Q: What does optB86b-vdW on r2SCAN geometries give for dissolved Al in IrSi [Pnma] (rich limits set by the pure elements or spontaneous vacancies, ignoring other compounds) (remark: not checked against measurements)?
A: The equilibrium activation energy of diffusion as an interstitial, from its most stable site (Ir-rich) is 2.82 eV and the equilibrium activation energy of diffusion as an interstitial, from its most stable site (Si-rich) is 2.73 eV.

Q: What does r2SCAN+rVV10 give for a neutral Sn atom on In's site in InSb(110) surface without adsorbates (in-plane supercell area 1.80 nm²)?
A: The mean length of the Sn atom's bonds to the host (in the top atomic layer) is 2.85 Å, the mean length of the Sn atom's bonds to the host (in the second atomic layer) is 2.90 Å, the mean length of the Sn atom's bonds to the host (in the third atomic layer) is 2.89 Å, the mean length of the Sn atom's bonds to the host (in the fourth atomic layer) is 2.90 Å and the mean length of the Sn atom's bonds to the host (in the sixth atomic layer) is 2.90 Å.